Calculated properties

the elementary step SiH2F2* → SiH2F* + F* on Si-terminated MoSi2(10-11) (hexagonal phase) was studied in harmonic transition-state theory on r2SCAN+rVV10//rev-vdW-DF2 (remark: the same calculation in rev-vdW-DF2 missed its lab check on barriers), where its log10 of the forward rate constant in s⁻¹ (200 °C) equals 3.2, its log10 of the forward rate constant in s⁻¹ (300 °C) equals 4.6, its log10 of the forward rate constant in s⁻¹ (400 °C) equals 5.6 and its log10 of the reaction probability per collision from the gas (300 °C) equals -8.4. A gain peak (mostly the Si-H stretch of SiH bonded to Ge and two Si) in the infrared difference spectrum (after less before, reacting groups only, field normal to the surface, 20 cm-1 line width) of the step GeH4(g) → GeH3* + H* (at the two atoms of one dimer (bare Si and bare Si)) on clean Si0.75Ge0.25(001)-2×1 (simulation cell of 2.4 nm²) was studied in r2SCAN+rVV10 (remark: the product may have lower forms), where its harmonic wavenumber equals 2156 cm-1. tetragonal (P42/nmc) ZrO2 with Lu on 3.12% of the cation sites and Ta on 3.12% of the cation sites (stress-free, one quasi-random Zr30LuTaO64 cell) was studied in r²SCAN (remark: not checked against measurements), where its shortest edge of the pseudocubic cell equals 5.093 Å, its middle edge of the pseudocubic cell equals 5.095 Å and its longest edge of the pseudocubic cell equals 5.229 Å. Within ωB97M-V/SMD//B3LYP-D4, the oxidative attack of HO2⁻ on the Si–Si bond of the SiH(SiH3)(OH)–SiH3 cluster model of Si in water (stepwise oxidative pathway, 1 M etchant, 3 added explicit waters) (remark: this method missed its lab check) is found to have an electronic energy of the reactant complex relative to the separated reactants of -68.5 kJ/mol, an electronic energy of the first transition state relative to the separated reactants (Si-O forms) of -49.7 kJ/mol, an electronic energy of the intermediate relative to the separated reactants (adduct) of -64.9 kJ/mol, an electronic energy of the second transition state relative to the separated reactants (Si-O forms, Si-Si breaks, O-O breaks and H transfer) of -46.8 kJ/mol and an electronic energy of the product complex relative to the separated reactants of -599.5 kJ/mol. Al(CH3)_ads + H_ads → Al_ads + CH4_ads on the (111) surface of rhodium was studied in rev-vdW-DF2 (remark: this method missed its lab check), where its activation barrier from the separately adsorbed reactants equals 1.61 eV. Within DD-PBE0 on HSE06 geometries, F_i in zincblende SiGe [#216] (an ordered alloy, charge 0, spin 1/2, about Cs symmetry, nucleus: Ge with 4 Si at 2.38 to 2.41 Å, 3.27 Å from the atom with the most spin, mean of 2 alike) (remark: this charge is never the stable one; the isotropic part lacks core polarization) is found to have an isotropic ⁷³Ge hyperfine coupling a of -15.2 MHz and an axial ⁷³Ge hyperfine coupling b (A∥ = a + 2b) of 0.18 MHz. C_O–C_O in β-Ga2O3 (charge +2, at a 3-fold site of O, C1 symmetry, atom: one of the defect's two C, with 1 C and 3 Ga as neighbours) was studied in r²SCAN, where its on-site force constant (stiffest axis, with all other atoms held) equals 81.7 eV/Å², its on-site force constant (middle axis, with all other atoms held) equals 11.5 eV/Å² and its on-site force constant (softest axis, with all other atoms held) equals 5.31 eV/Å². Within r2SCAN with HSE06 band edges + a polaron self-interaction correction, Mg_i in trigonal NbLiO3 (remark: a lower state may be missing; the guest may have taken a host atom's site; such peaks were too low in GaN) is found to have an emission peak if radiative (hole capture at charge +1) of 3.81 eV. Ru_Si in Ti3SiC2 [#194] was studied in RPBE on r2SCAN geometries (remark: not checked against measurements), where its solution energy (against bulk Ru and bulk Si) equals 0.88 eV. polar orthorhombic (Pca21) HfO2 with Sr on 3.12% of the cation sites and compensating vacancies on 1.56% of the O sites ((111) film, +2% biaxial strain, Hf31SrO63 SQS cell, homogeneous polarization switching via the tetragonal phase) was studied in PBEsol (remark: the same calculation in r2SCAN+rVV10 missed its lab check; the tetragonal structure is no minimum here, so the path may pass by others; real films switch at far lower fields), where its intrinsic coercive field from the path's steepest slope (forward) equals 12.3 MV/cm and its intrinsic coercive field from the path's steepest slope (backward) equals 8.1 MV/cm. An O atom (bonded to 2 In and 1 Ga; 3.06 Å from the defect) at an O vacancy (charge +2; the missing O was bonded to 1 In and 2 Ga; nearest metals Ga at 1.8 Å, In at 2.3 Å, Ga at 2.7 Å, Ga at 2.8 Å and In at 3.2 Å) in amorphous In-Ga oxide (In:Ga = 1:1) was studied in HSE06 on r2SCAN geometries (remark: such values missed their lab check; a learned potential made the glass; includes a lasting rearrangement of the glass), where its quadrupole coupling C_Q of ¹⁷O equals 4.69 MHz. the Rh adatom on Rh-terminated Pnma Rh2Si(100) (unreconstructed surface, lowest-energy termination) was studied in r²SCAN (remark: not checked against measurements), where its Vineyard attempt frequency (along [010]) equals 5.4 THz and its magnitude of the saddle's imaginary frequency (along [010]) equals 1.4 THz. a free-standing (-101) film of 8 cation layers cut from monoclinic (P21/c) ZrO2 (at +3% biaxial strain, bare) was studied in r2SCAN+rVV10 (remark: this method missed its lab check), where its change from the bulk in the spacing between cation layers 1 and 2 (counted from the surface, mean of both faces) equals -12.8 %, its change from the bulk in the spacing between cation layers 2 and 3 (counted from the surface, mean of both faces) equals -5.6 %, its change from the bulk in the spacing between cation layers 3 and 4 (counted from the surface, mean of both faces) equals 0.7 % and its change from the bulk in the spacing between cation layers 4 and 5 (counted from the surface, mean of both faces) equals -5.2 %. CrB4 [#71] (r2SCAN-relaxed structure, a < b < c) was studied in LAK + Boltzmann transport with a constant relaxation time (remark: the same calculation in r2SCAN missed its lab check on Hall coefficients for a constant mean free path; the lattice has imaginary phonons at 295 K in one or more functionals; so anisotropic that a polycrystal's value can lie far from the mean), where its ordinary weak-field Hall coefficient at 295 K (negative if electron-like) (field along a) equals 8.33 ×10⁻¹⁰ m³/C, its ordinary weak-field Hall coefficient at 295 K (negative if electron-like) (field along b) equals -9.16 ×10⁻¹⁰ m³/C, its ordinary weak-field Hall coefficient at 295 K (negative if electron-like) (field along c) equals -23.2 ×10⁻¹⁰ m³/C and its ordinary weak-field Hall coefficient at 295 K (negative if electron-like) (averaged over directions) equals -8.00 ×10⁻¹⁰ m³/C. The reaction Ru(EtCp)* + H2 → RuH* + EtCpH on amorphous WO3 with 4.1 OH per nm² (a model of tungsten's native oxide), carrying the product of O-H* + Ru(EtCp)2 → O-Ru(EtCp)* + EtCpH (supercell area of 1.46 nm²) was studied in r2SCAN+rVV10 (remark: not checked against measurements; a structure isn't fully relaxed; one patch of a glass that a learned potential made; the reference surface relaxed to a lower form), where its reaction energy (from the separated reactants to the adsorbed products) equals 1.34 eV and its desorption energy of the gaseous product equals 1.61 eV. the atomic N adsorbate on the Si-terminated PtSi(011) slab (axis setting b < a < c) was studied in RPBE//rev-vdW-DF2 (remark: the same calculation in rev-vdW-DF2 missed its lab check; the surface itself rearranges), where its formation energy (against NH3(g) and H2(g)) equals 1.76 eV. Ni3Hf [#166] (r²SCAN geometry) was studied in r2SCAN+SOC + Boltzmann transport with a constant mean free path (remark: the same calculation in r2SCAN missed its lab check; the mean Hall coefficient's sign depends on the scattering that is assumed; so anisotropic that a polycrystal's value can lie far from the mean), where its ordinary weak-field Hall coefficient at 295 K (negative if electron-like) (field along a) equals -12.5 ×10⁻¹⁰ m³/C, its ordinary weak-field Hall coefficient at 295 K (negative if electron-like) (field along c) equals 17.5 ×10⁻¹⁰ m³/C and its ordinary weak-field Hall coefficient at 295 K (negative if electron-like) (averaged over directions) equals -2.51 ×10⁻¹⁰ m³/C. the gas-phase reaction Rh(EtCp)(chd) + H2 → RhH(chd) + EtCpH (chd: 1,3-cyclohexadiene) was studied in r2SCAN-D4//PBE0-D3(BJ) (remark: not checked against measurements; the saddle lies below the separated products; oxidative addition wasn't searched), where its activation enthalpy at 298 K (one step, from separated reactants) equals 164.1 kJ/mol. Within ωB97M-V//r2SCAN+rVV10 with a CCSD(T) cluster correction, the reaction O-H* + (O)2SiH(NMe2)* → (O)3SiH* + HNMe2 (later ligand exchange; following O-H* + SiH(NMe2)3 → O-SiH(NMe2)2* + HNMe2 and then O-H* + O-SiH(NMe2)2* → (O)2SiH(NMe2)* + HNMe2; the grafted Si is bonded to two O of the surface) on amorphous SiO2 with 4.1 OH/nm² (surface supercell of 1.45 nm²) (remark: not checked against measurements; may be largely strain; one patch of a glass that a learned potential made) is found to have a reaction energy (to the separated products) of 1.74 eV, a reaction energy (to the adsorbed products, before desorption) of 0.19 eV and a desorption energy of the gaseous product of 1.55 eV. Within r2SCAN ΔSCF on HSE06 geometries, an O atom (bonded to 1 Si at 1.69 Å and 2 Al at 1.83 to 1.90 Å; 1.0 Å into the amorphous Al2O3 from the interface) in a stack of Al2O3/Si(001) (remark: atoms' shifts narrowly missed their lab check; one small model of the interface) is found to have a core-level O 1s binding-energy shift (relative to the mean line inside the amorphous Al2O3) of 0.76 eV. A Ga atom (neighbours O at 1.83, 1.84, 1.86 and 1.87 Å; H at 2.14 Å; nearest metal Ga at 3.20 Å; 2.14 Å from the defect) at interstitial H (charge 0; as H on metal; nearest metals Ga at 2.0 Å, Ga at 2.1 Å, Ga at 2.3 Å, Ga at 2.5 Å and Ga at 3.0 Å) in a-Ga-Zn-O (cation ratio Ga:Zn = 5:1) was studied in HSE06 on r2SCAN geometries (remark: a learned potential made the glass; this form is never the stable one in HSE06), where its net s spin on the atom (in its PAW sphere) equals -0.005 electrons, its net p spin on the atom (in its PAW sphere) equals -0.006 electrons and its net d spin on the atom (in its PAW sphere) equals 0.004 electrons. The reaction C6H5S* + H2 → PhSH + H* at a full inhibitor layer of benzenethiol (bound by PhSH + OH* → C6H5S* + H2O; 2.7 per nm²) on amorphous Al2O3 with 7.2 OH/nm² (supercell area of 1.11 nm²) was studied in ωB97M-V//r2SCAN+rVV10 (remark: r2SCAN+rVV10 missed its lab check on layers' densities and losses; one patch of a glass that a learned potential made; the reference surface relaxed to a lower form; the slab has a lower form), where its reaction energy (from the separated reactants to the adsorbed products) equals 0.72 eV, its reaction energy (from the separated reactants to the separated products) equals 1.83 eV and its desorption energy of the gaseous product equals 1.11 eV. Within DD-r2SCAN, Si_In–O_i in bixbyite In2O3 [#206] (most stable geometry for each charge state) (remark: not checked against measurements) is found to have a lowest principal value of the elastic dipole (positive if it expands the crystal) (charge -1, Fermi level at the valence band top) of -2.1 eV, a middle principal value of the elastic dipole (positive if it expands the crystal) (charge -1, Fermi level at the valence band top) of 2.4 eV and a highest principal value of the elastic dipole (positive if it expands the crystal) (charge -1, Fermi level at the valence band top) of 19.2 eV. Within HSE06 on r2SCAN geometries, a Zn atom (neighbours O at 1.93, 1.95 and 1.98 Å; nearest metal Zn at 2.85 Å; 1.58 Å from the defect) at an O vacancy (charge +1; the missing O was bonded to 1 In and 3 Zn; nearest metals Zn at 1.6 Å, In at 2.1 Å, Zn at 2.1 Å, Zn at 2.5 Å and Zn at 3.1 Å) in a-In-Zn-O (cation ratio In:Zn = 1:3) (remark: a learned potential made the glass; it may ionize in a larger cell; this form is never the stable one in HSE06) is found to have a net s spin on the atom (in its PAW sphere) of 0.036 electrons, a net p spin on the atom (in its PAW sphere) of 0.034 electrons and a net d spin on the atom (in its PAW sphere) of 0.008 electrons. the protonolysis reaction SiH2Cl2(g) + (CH3)3CNH2(g) → SiHCl2NHC(CH3)3(g) + H2(g) was studied in PBE0-D3(BJ)//ωB97X-D3(BJ), where its reaction enthalpy at 298 K equals -63.7 kJ/mol. Within LDA, a 4-layer-thick WSe2 film with an AbA–CaC–AcA–CaC stacking pattern (stacking written from the bottom layer up, anion sites capitalized) (remark: not checked against measurements; the LDA lacks long-range dispersion) is found to have an interlayer binding energy (per interface) of 13.10 meV/Å². heavily N-doped 4H-SiC (P6_3mc) with 6.25% substitution on the Si sublattice (3.0×10²¹ cm⁻³) (charge-neutral periodic doping, quasicubic site bonded to 4 carbon atoms, cell fixed to the undoped r2SCAN lattice, dopant site symmetry m, no spin-orbit interaction) was studied in r²SCAN (remark: not checked against measurements; another form is close in energy, and other methods may prefer it), where its shift on doping of the lowest level into which the conduction band edge splits (minority spin) equals 0.022 eV, its spectral weight of the lowest level into which the conduction band edge splits (minority spin) equals 28 %, its shift on doping of the second-lowest level into which the conduction band edge splits (minority spin) equals 0.140 eV, its spectral weight of the second-lowest level into which the conduction band edge splits (minority spin) equals 24 %, its shift on doping of the third-lowest level into which the conduction band edge splits (minority spin) equals 0.244 eV and its spectral weight of the third-lowest level into which the conduction band edge splits (minority spin) equals 28 %. Within PBEsol, polar orthorhombic (Pca21) HfO2 with Mg on 3.12% of the cation sites and compensating vacancies on 1.56% of the O sites (epitaxially strained to the (001) plane of the polar phase at +1% biaxial strain, in its own lowest-energy orientation, single Hf31MgO63 SQS) (remark: not checked against measurements) is found to have a shortest edge of the pseudocubic cell of 4.993 Å, a middle edge of the pseudocubic cell of 5.066 Å and a longest edge of the pseudocubic cell of 5.273 Å. nitrogen incorporated in place of oxygen in an amorphous InGaZnO4 network quenched at 270 kelvin per picosecond (O site coordinated by one Ga (1.84 Å), two Zn (2.05, 2.18 Å) and one In (2.14 Å) in the pristine host, Fermi level at CBM, relative to ½N2 and ½O2) was studied in HISS (remark: a learned potential made the glass; not checked against measurements, and a related check on crystals missed; a single hole may be bound too weakly; one site in one model), where its formation energy (charge 0) equals 5.08 eV. (cyclopentadienyl)tris(dimethylamido)hafnium adsorbed on non-crystalline Si3N4 with areal densities of 4.3 F and 4.3 NH per square nanometre (supercell area of 1.16 nm²) was studied in transition-state theory on r2SCAN+rVV10 (remark: not checked against measurements; one patch of a glass that a learned potential made; the adsorbed molecule has a nearly broken bond; the slab has a lower form), where its log10 of the rate constant of molecular desorption in s⁻¹ (150 °C) equals 10.9. An O atom (bonded to 4 In at 2.11 to 2.24 Å) in amorphous 10:1:1 indium-gallium-zinc oxide (defect-free, melt-quenched sample 2) was studied in LAK on r2SCAN geometries (remark: such values missed their lab check; a learned potential made the glass), where its quadrupole coupling C_Q of ¹⁷O equals 1.46 MHz. A surface Zn atom (bonded to 4 O; 1.4 Å below the surface's top heavy atom; one of 6 alike) of hydroxylated wurtzite ZnO(0001), with 5.6 bridging OH per nm² was studied in PBEsol ΔSCF on r2SCAN+rVV10 geometries (remark: the slab has an unscreened polarization field; the slab's own field lowers the top's lines by roughly 0.2 eV against the substrate's), where its core-level Zn 2p3/2 binding-energy shift (relative to the substrate's own line) equals 0.25 eV.